Calculated properties

V (space group No. 223), (001) surface plane, thickness t = 4.1 Å; CHGNet 0.3.0 (machine-learned potential); surface energy γ: 2.34 J/m^2 [observed: V (bcc, Im-3m): mean surface energy = 2.5 J/m²]
Pt4Pd5Zn (space group No. 47), (110) surface plane, thickness t = 9.0 Å; HISS (remark: doubtful: it includes the strain energy of another functional's geometry); surface energy γ: 1.46 J/m^2
ScRhAu2 (space group No. 139), (100) surface plane, thickness t = 9.7 Å; SevenNet-0 (machine-learned potential); surface energy γ: 1.20 J/m^2
V5WRu4 (space group P4/mmm), (110) surface, 8.5 Å film; PET-MAD-S 1.6 (machine-learned potential); surface energy γ: 2.65 J/m^2